Computed values

N2H4 adsorbed on Rh(211) precovered with 2.8 CH2CHCH2 per nm², 1.07 nm² cell; rev-vdW-DF2; shortest N-Rh distance (adsorbate N, surface Rh): 2.13 angstrom; longest intra-adsorbate N-H bond length: 1.04 angstrom; N-N bond length of the adsorbed species: 1.47 angstrom